DFT results

When AlCuNiRu (space group P4mm) is calculated with PBEsol, the formation energy is -0.08 eV/atom.
When BaLaAg10 (space group Pmmm) is calculated with r2SCAN (remark: doubtful: it includes the strain energy of another functional's geometry), the formation energy is -0.06 eV/atom.
When PtMn₃O (space group P4̄m2) is calculated with r2SCAN, the formation energy is -0.95 eV/atom.
We ran PBEsol on ordered Zn₀.₅Cd₀.₅Ga₀.₅In₁.₅O₄ (space group R3m) and found that its formation energy is -1.57 eV/atom.
When AlScCu₂O₄ (space group P3̄m1) is calculated with PW91, the formation energy is -2.19 eV/atom.
We ran PBE on NbLiTeO₆ (space group R3) and found that its formation energy is -1.84 eV/atom.
When W₂Ta₂CN (space group P2/m) is calculated with PBEsol, the formation energy is -0.47 eV/atom.
We ran PET-MAD-S 1.6 (machine-learned potential) on Zr2Rh (space group I4/mcm) and found that its formation energy is -0.60 eV/atom.
When ZnS (zincblende, F-43m) is measured, the formation enthalpy is -206 kJ/mol (298.15 K). When wurtzite zinc sulfide (space group P6₃mc) (started as wurtzite) is calculated with r2SCAN (remark: doubtful: it includes the strain energy of another functional's geometry), the formation energy is -0.98 eV/atom.
We ran PBE on Ag₂Li (space group P6̄2m) and found that its formation energy is -0.18 eV/atom.
When CoRuSi₄ (space group R3̄m) is calculated with PBE, the formation energy is -0.33 eV/atom.
Experiment gives HgS (phase not stated) a formation enthalpy of -58.2 kJ/mol (298 K). When HgS (mercury sulfide) (space group P6₃/mmc) is calculated with PBE+D3(BJ), the formation energy is -0.04 eV/atom.